DFT results

When monoclinic Zr6P2N in C2/m is calculated with r2SCAN, from the optical spectrum, the intraband plasma energy ħω_p is 2.92 eV.